compound; symmetry; case; functional; remark; result
surface reaction SiH2I2* → SiH2I* + I* on silicon-terminated tetragonal MoSi2(112) precovered with 9.7 CO/nm²; -; 1.24 nm² cell; rev-vdW-DF2; "this method missed its lab check on clean surfaces' barriers; the layer has a lower arrangement that the search missed; the barrier may be too high, as the path starts above the reactants' lowest state; the surface itself rearranges; counts from the reactant's rearranged layer; the top may be too high, as its layer is in a higher form than the reactant's; may include a further rebuilding of the surface"; transition-state energy relative to the gas-phase reactant 1.41 eV
hydroxylated α-Al2O3(0001) (15.3 bridging OH/nm²); -; F atom (bonded to P) of intact adsorbed PF5, coverage 0.73 per nm²; PBEsol ΔSCF on r²SCAN+rVV10 geometries; "not checked against measurements; at best metastable, as a reacted form is lower; a bond of the surface opens"; F 1s core-electron binding-energy shift relative to molecular PF5 in the gas phase, F bound to P, mean over 5 atoms -3.90 eV
2H-MoS2; -; pair made of substitutional fluorine on the sulfur site and substitutional oxygen on the sulfur site, 2H polytype, at the measured lattice, charge -1, Cs symmetry, local vibrational mode: the 3rd highest of 4; r2SCAN meta-GGA; may lie within the host's longitudinal optical band; "mode kinetic energy fraction on the defect O 0.88; kinetic energy distribution (KED) fraction for one molybdenum atom 1.99 Å from the defect's oxygen 0.03; mode kinetic energy fraction on the defect F 0.03; kinetic energy distribution (KED) fraction for one molybdenum atom 2.06 Å from the defect's oxygen 0.03; kinetic energy distribution (KED) fraction for one molybdenum atom 2.07 Å from the defect's oxygen 0.02; vibration angle of the defect's O atom with respect to the c-axis 74 deg"
amorphous 4:1:1 indium-gallium-zinc oxide; -; "O atom (neighbours Ga at 1.92 Å (which has 5 O), Ga at 1.95 Å (3 O), In at 2.19 Å (6 O), In at 2.28 Å (6 O); 3.08 Å from the defect) at an O vacancy with one H 3.2 Å away (charge -1; as H on metal; the missing O was bonded to 2 In, 1 Ga and 1 Zn; the metals nearest to the vacant site are Ga at 1.5 Å, In at 1.9 Å, In at 2.1 Å, Ga at 3.7 Å and In at 3.8 Å)"; HSE06 ΔSCF on r²SCAN geometries; "not checked against measurements; a learned potential made the glass; it may ionize in a larger cell; metals trap two of the electrons, and in HSE06 such forms are almost never as stable as charge +1; includes a lasting rearrangement of the glass; without the cell's charged background, about 0.2 eV higher per unit of positive charge"; XPS chemical shift ΔE_b of the O 1s level relative to its mean in the defect-free film 0.70 eV
α-quartz GeO2; P3121; pair made of substitutional hafnium on the germanium site and substitutional phosphorus on the germanium site, charge 0, spin 1/2, about C1 symmetry, nucleus: O with 1 P at 1.53 Å and 1 Hf at 2.23 Å, 2.63 Å from the atom with the most spin; HSE06 hybrid DFT; this charge is never the stable one; "isotropic part of the ¹⁷O hyperfine tensor -120 MHz; ¹⁷O anisotropic HFCC A_aniso (A∥ = A_iso + 2A_aniso) -10.3 MHz; eQV_zz/h at the ¹⁷O nucleus -4.50 MHz; η_EFG 0.65; spin density integrated over the atom's Voronoi cell 0.098 electrons; site-projected net spin of s character (PAW sphere) 0.013 electrons"
amorphous SiO2 on amorphous InGaZnO4 (model 2); -; "O atom (bonded to 2 Si at 1.62 to 1.64 Å and 1 In at 2.48 Å; 5.0 Å from the defect's centre; 0.5 Å into the amorphous SiO2 from the interface) at an O vacancy (charge 0; 2.9 Å into the amorphous SiO2 from the interface) in a stack"; PBEsol ΔSCF on HSE06 geometries; "atoms' shifts narrowly missed their lab check; one small model of the interface; includes a wider rearrangement of the stack; atoms move off their sites; the carrier is trapped on other atoms nearby"; final-state component of the O 1s CLS vs. the same atom in the defect-free cell 0.68 eV
low-density amorphous InGaZnO4 (5.53 g/cm³); -; "O atom (neighbours Ga at 1.83 Å (which has 4 O), Zn at 2.05 Å (4 O), In at 2.31 Å (4 O), In at 2.60 Å (6 O); 3.31 Å from the defect) at an O vacancy holding one H (charge 0; as H on metal; the missing O was bonded to 2 In and 1 Ga; nearest metals In at 1.7 Å, In at 2.1 Å, Ga at 2.9 Å, Zn at 3.0 Å and Ga at 3.1 Å)"; r2SCAN meta-GGA; "not checked against measurements; a learned potential made the glass; it may ionize in a larger cell; this form is never the stable one in HSE06"; "A_iso(¹⁷O) -55.2 MHz; smallest-magnitude principal value of the ¹⁷O hyperfine tensor -47.1 MHz; principal value of A(¹⁷O) with the second-largest magnitude -47.3 MHz; ¹⁷O hyperfine coupling A_zz (largest-magnitude principal value) -71.3 MHz"
Si0.5Ge0.5(100) dimer row with OH on Si and H on Ge in every dimer, alternating side to side; -; band of the antisymmetric Si-O stretch of O bonded to two Si (one mode per cell) at the reacting site after the step O-H* + SiMe3(NMe2) → O-SiMe3* + HNMe2, 1.2 nm² cell; DFT (PBEsol); "not checked against measurements; one random arrangement of the alloy; the product may have lower forms"; out-of-plane IR intensity per cell 180 km/mol
ZrCl4 + PH3 → Zr(PH2)Cl3 + HCl (gas-phase protonolysis); -; -; r²SCAN-D4//ωB97X-D3(BJ); "the same calculation in ωB97M-V missed its lab check on activation energies; the saddle lies below the separated products"; H(TS) − H(separated reactants) at 298 K on the singlet (S = 0) surface 130.1 kJ mol⁻¹
4H-SiC; -; pair made of substitutional arsenic on the silicon site and substitutional chlorine on the carbon site, on the hexagonal site of Si and the quasi-cubic site of C, net spin 1 μB at charge +3 and 0 μB at charge +2; r2SCAN meta-GGA; "the pair isn't bound at some charges; such values missed their lab check"; PL band width W(0 K) for electron capture by the +3 state 0.32 eV
Zn-substituted GaP (F-43m, Ga-site dopant fraction 6.25%, dopant concentration 1.5×10²¹ cm⁻³); -; periodic array of neutral dopants, at the undoped r2SCAN lattice, no spin-orbit coupling; TASK on r²SCAN geometries; not checked against measurements; hole–dopant scattering potential (rms matrix element × cell volume) for states 0.81 Å⁻¹ apart and 0.29 eV from the band edge 67 eV Å³
initially clean TiN(100) after adsorption of 11.2 S atoms per nm²; -; removal of one surface atom as Ti(g), 0.71 nm² cell; r²SCAN+rVV10; "not checked against measurements; a rebuilt layer, which a real surface needn't reach; an upper bound"; removal energy at the easiest site found, with any ligands taken from the surface 10.28 eV
bare monoclinic HfO2(-111); -; "F atom (in F4W; bonded to W, and to Hf of the surface; F-W 2.25 Å, F-surface Hf 2.06 Å) of the adsorbed product of the step WF5* → WF4* + F* (earlier: WF6 dissociates at its bond to F), coverage 0.76 per nm²"; PBEsol ΔSCF on r²SCAN+rVV10 geometries; "its lab check passed, but had no case like this; the product may have lower forms"; E_B(F 1s) (adsorbate-free surface E_vac = 0, calibrated to one experimental line) 690.04 eV
Si DB backed by three Si atoms near the Si(001)/HfO2 interface; -; 0.7 Å into the Si from interface 2, the lower (001) face of Si against HfO2, total charge 0, reaction: Si• + H2S → Si-SH + H; HISS; "one path at one site in one model; a route with other bond changes is lower; the released atom ends up bonded, not free; the reactants have a lower arrangement; not checked against measurements"; forward activation energy 0.24 eV
Ir; Fm-3m; random distribution of Ru on the Ir sublattice, 5.8 per 100 lattice sites; DFT (PBEsol); -; "root-mean-square displacement of atoms from their ideal lattice positions 0.01 Å; largest principal strain against the perfect crystal at equal volume, in any cell, uncertain by up to 2 points 0.1 %"
CHOH(ads) on Rh(111) (1.9 CH3C5H4/nm² preadsorbed); -; 1.57 nm² cell; rev-vdW-DF2; "this method missed its lab check on clean surfaces; the clean surface's cell may differ in width"; shift in adsorption energy vs. the clean surface (positive if weaker) 0.00 eV